First-principles data

At the RPBE level, F diffusion along the Σ11 (332)[1-10] symmetric tilt grain boundary in bcc Mo (remark: the same calculation in r2SCAN missed its lab check) shows a [1-10] diffusion activation energy, migration plus any defect formation of 1.89 eV, a [11-3] diffusion activation energy, migration plus any defect formation of 0.90 eV, a minimum activation energy over directions, referenced to bulk diffusion of 0.18 eV and an activation enthalpy of s·δ·D<sub>gb</sub> relative to volume diffusion, lowest-energy direction of -1.91 eV.
At the PBEsol level, Pt diffusion along the (10-12)[1-210] symmetric tilt grain boundary in hcp Ru (remark: the same calculation in r2SCAN missed its lab check) shows a [1-210] diffusion activation energy, migration plus any defect formation of 4.15 eV, a [10-1-1] diffusion activation energy, migration plus any defect formation of 4.42 eV, a minimum activation energy over directions, referenced to bulk diffusion of -1.19 eV and an activation enthalpy of s·δ·D<sub>gb</sub> relative to volume diffusion, lowest-energy direction of -1.35 eV.
At the r2SCAN level, N diffusion along the Σ9 (114)[1-10] STGB in bcc Ta (remark: this method missed its lab check) shows a [1-10] diffusion activation energy, migration plus any defect formation of 2.01 eV, a [22-1] diffusion activation energy, migration plus any defect formation of 2.01 eV, a minimum activation energy over directions, referenced to bulk diffusion of 0.46 eV and an activation enthalpy of s·δ·D<sub>gb</sub> relative to volume diffusion, lowest-energy direction of -0.03 eV.
According to PBEsol, diffusion of H along the Cu(111)–α-quartz SiO<sub>2</sub>(0001) coincidence boundary, SiO<sub>2</sub> being O-terminated (matched at 4:1 surface cells, rotated by 0°, SiO2 strained by 2.8% and 2.8%) (remark: the same calculation in r2SCAN missed its lab check; an idealized interface) has a [-101] diffusion activation energy, migration plus any defect formation of 1.44 eV, a [1-21] diffusion activation energy, migration plus any defect formation of 1.46 eV, a minimum activation energy over directions, referenced to bulk diffusion of 1.04 eV and an activation enthalpy of s·δ·D<sub>gb</sub> relative to volume diffusion, lowest-energy direction of -0.14 eV.
According to r2SCAN, Si diffusion along the Σ5 (310)[001] symmetric tilt grain boundary in bcc W (remark: this method missed its lab check) has a [001] diffusion activation energy, migration plus any defect formation of 2.70 eV, a [1-30] diffusion activation energy, migration plus any defect formation of 2.70 eV, a minimum activation energy over directions, referenced to bulk diffusion of -2.55 eV and an activation enthalpy of s·δ·D<sub>gb</sub> relative to volume diffusion, lowest-energy direction of -3.69 eV.
At the r2SCAN level, C grain-boundary diffusion in the Σ = 11 (332)[1-10] symmetric tilt GB of FCC Cu (remark: this method missed its lab check) shows a [1-10] diffusion activation energy, migration plus any defect formation of 0.74 eV, a [11-3] diffusion activation energy, migration plus any defect formation of 1.72 eV, a minimum activation energy over directions, referenced to bulk diffusion of -0.42 eV and an activation enthalpy of s·δ·D<sub>gb</sub> relative to volume diffusion, lowest-energy direction of -1.34 eV.
At the r2SCAN level, Si diffusion along the coincidence interface between Cu (111) and Ru (0001) (matched at 13:12 surface cells, rotated by 16.1°, Ru strained by -2.7% and -2.7%) (remark: this method missed its lab check; an idealized interface) shows a [-101] diffusion activation energy, migration plus any defect formation of 1.46 eV, a [1-21] diffusion activation energy, migration plus any defect formation of 1.46 eV, a minimum activation energy over directions, referenced to bulk diffusion of -0.35 eV and an activation enthalpy of s·δ·D<sub>gb</sub> relative to volume diffusion, lowest-energy direction of -0.86 eV.
According to r2SCAN, N diffusion along the coincidence interface of Cu(111) with bcc Ta(110) (matched at 14:10 surface cells, rotated by 10.2°, Ta strained by 3.1% and -2.7%) (remark: this method missed its lab check; an idealized interface; the defect probably lies lower away from the interface) has a [-101] diffusion activation energy, migration plus any defect formation of 1.44 eV, a [1-21] diffusion activation energy, migration plus any defect formation of 1.44 eV, a minimum activation energy over directions, referenced to bulk diffusion of 0.37 eV and an activation enthalpy of s·δ·D<sub>gb</sub> relative to volume diffusion, lowest-energy direction of -4.13 eV.
At the PBEsol level, Mg diffusion along the coincident-site Mo(110)/TiN(111) heterointerface (Ti-terminated TiN) (matched at 14:13 surface cells, rotated by 0.8°, TiN strained by 0.2% and -2.7%) (remark: the same calculation in r2SCAN missed its lab check; an idealized interface) shows a [-111] diffusion activation energy, migration plus any defect formation of 4.05 eV, a [1-12] diffusion activation energy, migration plus any defect formation of 4.05 eV, a minimum activation energy over directions, referenced to bulk diffusion of -0.10 eV and an activation enthalpy of s·δ·D<sub>gb</sub> relative to volume diffusion, lowest-energy direction of -0.11 eV.
According to RPBE, bulk diffusion of Zr in fcc Al (remark: the same calculation in r2SCAN missed its lab check) has an activation energy of diffusion, E<sub>a</sub>, with any defect formation energy included of 1.77 eV.
According to RPBE, W diffusion along the Σ3(111)[1-10] symmetric tilt GB in fcc Rh (remark: the same calculation in r2SCAN missed its lab check) has a [1-10] diffusion activation energy, migration plus any defect formation of 3.47 eV, a [11-2] diffusion activation energy, migration plus any defect formation of 3.47 eV, a minimum activation energy over directions, referenced to bulk diffusion of -0.43 eV and an activation enthalpy of s·δ·D<sub>gb</sub> relative to volume diffusion, lowest-energy direction of -0.49 eV.
At the RPBE level, H diffusion along the (10-11)[1-210] symmetric tilt grain boundary in hcp Ti (remark: the same calculation in r2SCAN missed its lab check) shows a [1-210] diffusion activation energy, migration plus any defect formation of 0.37 eV, a [10-1-2] diffusion activation energy, migration plus any defect formation of 0.51 eV, a minimum activation energy over directions, referenced to bulk diffusion of -0.10 eV and an activation enthalpy of s·δ·D<sub>gb</sub> relative to volume diffusion, lowest-energy direction of -0.19 eV.